First-principles data

Formula & Space group & Case & Functional & Remark & net reaction energy per atom removed [eV] \\
\hline
Rh(111) + adatom & - & reaction Rh* + 3 HCOOH(g) → Rh(HCOO)3(g) + 1.5 H2(g) at the added Rh atom (originally bonded to 3 Rh), A = 1.55 nm² per surface cell & r2SCAN+rVV10 & not checked against measurements; r2SCAN+rVV10's magnetism here may be an artefact & 0.52 \\
SrF$_2$ bulk & Fm-3m & etch reaction SrF2(s) + H(Me2amd)(g) → SrF(Me2amd)(g) + HF(g) (Me2amd = N,N'-dimethylacetamidinate) & HSE06-D3(BJ)//r2SCAN+rVV10 & only r2SCAN+rVV10 has a lab check's verdict & 4.91 \\
β-ZrF$_4$(100) slab & - & reaction Zr* + 4 F* + 2 H(Me2amd)(g) → Zr vacancy + ZrF2(Me2amd)2(g) + 2 HF(g) (Me2amd = N,N'-dimethylacetamidinate) at a top Zr atom (originally bonded to 6 F), A = 1.54 nm² per surface cell & HSE06-D3(BJ)//r2SCAN+rVV10 & r2SCAN+rVV10 missed its lab check on which materials etch & 3.80 \\
AlF$_3$ bulk & R-3c & etch reaction AlF3(s) + 2 H2(g) → AlH2F(g) + 2 HF(g) & RPBE//r2SCAN+rVV10 & only r2SCAN+rVV10 has a lab check's verdict & 4.90 \\
clean (111) surface of bixbyite In$_2$O$_3$ & - & reaction In* + 3 CH3OH(g) → In vacancy holding 3 H + In(OCH3)3(g) at a top In atom (originally bonded to 5 O), A = 1.78 nm² per surface cell & RPBE//r2SCAN+rVV10 & r2SCAN+rVV10 missed its lab check on which materials etch & 1.31 \\
amorphous AlOF & - & reaction Al* + 3 F* + HCOOH(g) → Al vacancy + AlF2(HCOO)(g) + HF(g) at a top Al atom (originally bonded to 4 F and 2 O), in a rebuilt form of the surface, 1.39 nm² cell & r2SCAN+rVV10 & this method missed its lab check on which materials etch; one site of one small amorphous model & 5.23 \\
InF3(01-12) & - & reaction In* + 3 F* + H2(g) → In vacancy + InHF2(g) + HF(g) at a top In atom (originally bonded to 6 F), 1.17 nm² cell & r2SCAN+rVV10 & this method missed its lab check on which materials etch & 5.16 \\
AgCl bulk & Fm-3m & etch reaction AgCl(s) + SMe2(g) → AgCl(SMe2)(g) & ωB97M-V//r2SCAN+rVV10 & only r2SCAN+rVV10 has a lab check's verdict & 1.07 \\